La2 Li1 O6 Sb1(010) surface (P2₁/c), t_film = 8.6 Å
functional: DFT-r2SCAN
ionization potential: 5.9 eV

Hg1 S2 Sn1(100) surface (P1̄), t_film = 7.5 Å
functional: HISS
remark: doubtful
work function: 5.1 eV

Ag2CdSiSeTe3 (Cm), (010) surface, 17.5 Å film
functional: DFT-r2SCAN
electron affinity: 4.4 eV

Ga3Al3PSb5 (Pmm2), Sn substituting for Sb (site 4 of 5), 1 in 10
functional: DFT (LDA)
remark: doubtful: it includes the strain energy of another functional's geometry
substitution energy: 0.7 eV

Ti3Fe (Pm-3n)
functional: AM05
remark: doubtful: it includes the strain energy of another functional's geometry
energy of formation: -0.1 eV per atom

S5 Se1 Sn4 Te2 (Pm), P at the S position (site 3 of 5), site fraction 1/10
functional: r²SCAN+D3(BJ)+SOC
density of states within about 0.4 eV of the Fermi level: 0.186 states/eV per atom

CrMoB2 (Amm2)
functional: DFT-r2SCAN
volume: 9 Å³ per atom

Cs2Sb (Pnma)
functional: DFT-r2SCAN
energy of formation: -0.6 eV per atom

Ge3ZnO4 (Pm)
functional: DFT (LDA)
hole mass (harmonic mean over directions): 0.706 m_e

Mo2 V3(112̄0) surface (R3̄m), t_film = 8.5 Å
functional: DFT-r2SCAN
density of states within about 0.2 eV of the Fermi level: 1.050 states/eV per atom

Pd2 Pt9 Ti1 (P4/mmm)
functional: r²SCAN+SOC
density of states within about 0.4 eV of the Fermi level: 1.035 states/eV per atom

mullite-type Bi₂Fe₄O₉
functional: r²SCAN+rVV10
remark: not the ground state; doubtful: it includes the strain energy of another functional's geometry
energy of formation: -1.5 eV per atom

Ba1 Ir1 P1 (P2₁3), Sb at the P position, site fraction 1/16
functional: r²SCAN+SOC
remark: doubtful: it includes the strain energy of another functional's geometry
substitution energy: 1.0 eV

Hf1 Nb1 Ta1 (P3m1), Ti at the Nb position, site fraction 1/9
functional: r²SCAN+D3(BJ)-ATM+SOC
density of states within about 0.4 eV of the Fermi level: 1.198 states/eV per atom

Cd5 Mg2 S8 Zn1 (Cm), neutral vacancy on the S sublattice (site 6 of 8), cell size N_atoms = 32
functional: HISS+SOC
theoretical widest gap near the Fermi level: 2.642 eV
theoretical gap between filled and empty levels: 2.642 eV

Bi4SiGeO10 (Cm)
functional: DFT-r2SCAN
density: 7.933 g/cm³
mean distance to the nearest neighbour: 1.921 Å
lattice constant a: 5.507 Å
lattice constant b: 15.48 Å
lattice constant c: 5.386 Å
β of the conventional cell: 90.09 °

antiperovskite Na₃TeH, Bi at the Te position, site fraction 1/8
functional: DFT-r2SCAN
net spin moment of the cell: 1 μB
largest spin moment on one atom: 0.496 μB

Cd1 Ga2 Mg5 (Amm2)
functional: DFT-PBEsol
mean distance from Cd to its 12 nearest neighbours: 3.115 Å

Fe1 Mg1 Pd6 (P4/mmm)
functional: DFT-PBEsol
density of states within about 0.4 eV of the Fermi level: 0.856 states/eV per atom
spin polarisation near the Fermi level: -12.16 %
largest spin moment on one atom: 3.247 μB

In1 Ni3 Sn2 (P6/mmm), Ga at the In position, site fraction 1/6
functional: DFT-r2SCAN
lattice constant a: 5.249 Å
lattice constant c: 4.239 Å
mean distance from the doped site to its 6 nearest neighbours: 2.545 Å
change in volume per atom: -0.842 %

B2 La3 N4, slab cut parallel to the (100) plane, ~7 Å thick, outermost La replaced by Y
functional: DFT-r2SCAN
work function: 3.2 eV

Cu1 F6 K2 Ni1 (I4/mmm), Ca at the K position, site fraction 1/6
functional: vdW-DF
remark: doubtful: it includes the strain energy of another functional's geometry
substitution energy: -3.0 eV

Ag1 S1 Sb1 (Pnma), P at the S position, site fraction 1/8
functional: MACE-MPA-0 (machine-learned potential)
substitution energy: 0.7 eV

Co3 Mo1 Ti4 (P4/mmm), Sc at the Ti position (next to 4 Co, 4 Mo and 6 Ti), site fraction 1/16
functional: DFT-r2SCAN
lattice constant a: 3.039 Å
lattice constant c: 11.89 Å
mean distance from the doped site to its 14 nearest neighbours: 2.858 Å
change in volume per atom: 0.915 %

alpha-V₂O₅, Ru at the vanadium position, site fraction 1/8
functional: PBEsol+DMFT
largest lasting moment of a d shell in the paramagnet: 0.711 μB
largest instantaneous moment of a d shell: 1.585 μB

Au1 Cu1 Si2 Y1 (I4̄m2)
functional: HSEsol
density of states within about 0.2 eV of the Fermi level: 0.171 states/eV per atom

pyrite-type RuO₂, Si at the O position, 6.25% Si-doped
functional: MS0
density of states within about 0.4 eV of the Fermi level: 0.478 states/eV per atom

Pd2Si (P-62m)
functional: DFT-HSE06
theoretical band gap: 0.0 eV
lab value: band gap 0 eV (a metal, no gap)

pyrochlore Lu₂Ir₂O₇, neutral Lu-on-Ir antisite defect, cell size N_atoms = 44
functional: DFT-PBEsol
density of states within about 0.4 eV of the Fermi level: 0.431 states/eV per atom

Ba3 Hg1 P4 Zn1 (Cm)
functional: DFT-PBEsol
mean distance from Zn to its 4 nearest neighbours: 2.548 Å
mean distance from Hg to its 4 nearest neighbours: 2.643 Å

Ba2 Pb1 Se4 Sr1 (P2/m), neutral Pb-on-Se antisite defect (next to 3 Ba, 2 Pb and 1 Sr), cell size N_atoms = 32
functional: r²SCAN+rVV10
remark: doubtful
theoretical widest gap near the Fermi level: 0.508 eV

Hf1 O6 Si1 Zn2 (R3)
functional: PBEsol+U
remark: doubtful: it includes the strain energy of another functional's geometry
energy of mixing from ZnHfO3 and ZnSiO3 in the R3c structure: -10.23 meV/atom